Calculated properties

When KB3S5 (space group P1) is calculated with DFT-PBEsol, the lowest optical phonon at the zone centre (negative if imaginary) is 66.93 cm⁻¹, the mean electronic relative permittivity is 4.436 and the long-wavelength refractive index (mean over directions) is 2.106.

We ran DFT-r2SCAN on Pd3AgCu2 (space group P-3m1) and found that its lowest optical phonon at the zone centre (negative if imaginary) is 49.75 cm⁻¹.